Compound	Case	Method	Remark	Stable charge state q at EF = EV (GaN) [e]	Stable charge q at the GaN conduction-band edge Fermi level position [e]
an O vacancy near the interface of SiO2 on GaN(1-100)	2.2 Å into the amorphous SiO2 from interface 2, at a site bonded to 2 Si	hybrid DFT (HSE06)	one site in one model; shallow levels aren't counted	2	0.00
Ga vacancy near the interface of Al2O3 on GaN(0001)	4.2 Å into GaN from interface 2, N-face GaN (000-1) / Al2O3, 4-fold N coordination	DFT (r2SCAN)	one site in one model; shallow levels aren't counted; the defect moves or rebonds away from this site; includes a wider rearrangement of the stack	3	-3